DFT results

Cd$_2$PCl, 2D form | HSE06 | calculated E$_g$ 0.7 eV